DFT results

[r²SCAN+D4] NaLi2Ca6N3Se3 [C2/m] (remark: doubtful: it includes the strain energy of another functional's geometry): ΔH_mix relative to LiCa2NSe (P4/mmm) and NaCa2NSe (P4/mmm) = -1.975 meV per atom